Calculations on the (11-20) surface plane of mercury zinc selenide (HgZnSe2) [R3m] (d_slab = 10.4 Å) with WC yield an IP of 5.46 eV. Calculations on the (111) surface plane of strontiofluorite (SrF2) (d_slab = 10.0 Å) with WC yield an E_surf of 0.44 J/m2. Measurements on it find a surface energy of 0.356 J/m² (single crystal, (111) face, cleavage). Calculations on a nanosheet of HfSTe [P3m1] (2 monolayers) with PBE+D3(BJ) yield a cleaving energy of 0.45 J/m2. Calculations on Hf3S5Se [R3] with PET-OMat-S+D3(BJ) (machine-learned potential) yield a formation enthalpy of -1.65 eV/atom. With WC, we obtain for F substituting for O (next to 2 Ta and 1 Y) in YScTa2O8 [P2] (6.25% F) a total spin magnetic moment of the cell of 1 Bohr magnetons and a maximum site-projected spin moment of 0.436 Bohr magnetons. Calculations on ZrTaCN [P3m1] with MACE-MPA-0 (machine-learned potential) yield a lowest ω_opt(Γ) (< 0 if imaginary) of 146.1 cm^-1. With r2SCAN+D3(BJ)-ATM, we obtain for a neutral W-site vacancy (V_W) (next to 2 Mo, 2 Ta and 4 W) in TaW5Mo2 intermetallic [Pm] (32-atom host supercell, chemical potentials taken from the elemental phases) (remark: doubtful: it includes the strain energy of another functional's geometry) a formation enthalpy of 4.31 eV. With GGA-PBEsol, we obtain for the (110) surface plane of barium yttrium niobium oxide (Ba2YNbO6) [Fm-3m] (d_slab = 11.9 Å) an IP of 5.28 eV. With MACE-MPA-0 (machine-learned potential), we obtain for CoPd intermetallic [R-3m] a formation enthalpy of 0.10 eV/atom. Calculations on a substitutional Zr impurity at the Al site (Zr_Al) in scandium aluminum oxide (ScAlO3) [R3c] (12.5% Zr substitution) with GGA-PBEsol yield a total spin magnetic moment of the cell of 1 Bohr magnetons and a maximum site-projected spin moment of 0.163 Bohr magnetons. With PET-OMat-S (machine-learned potential), we obtain for Al substituting for Hg in Cs2HgS2 [P21/c] (1 in 6) an energy of substitution of 0.06 eV. Calculations on a substitutional As impurity at the Si site (As_Si) (next to 1 Co, 3 Si and 3 V) in vanadium cobalt silicide (VCo2Si6) [P-3m1] (1/24 substitution) with GGA-PBE yield a cell parameter a of 3.665 Å, a unit-cell parameter c of 10.65 Å, an average nearest-neighbor distance at the 7-coordinate dopant site of 2.542 Å and a relative variation of the volume per atom of 0.610 %. Calculations on the (11-20) surface of CdZn4Se5 [R3m] (8.1 Å film) with GGA-PBE yield an EA of 3.74 eV. With GGA-PBE, we obtain for In4As3P [P-43m] a maximum zone-centre vibrational frequency of the computational cell of 280.6 cm^-1 and a mixing enthalpy with respect to F-43m InAs and F-43m InP of 5.515 meV atom⁻¹. Calculations on the (110) surface plane of L10 PdAu (d_slab = 10.0 Å) with PET-MAD-S 1.6 (machine-learned potential) yield an E_surf of 1.36 J/m2. With GGA-PBE, we obtain for the (001) surface plane of Sn [Cmce] (d_slab = 9.7 Å) an E_surf of 0.30 J/m2. When Sn (phase not stated) is measured, the mean surface energy is 0.685 J/m² (at high temperature, zero creep).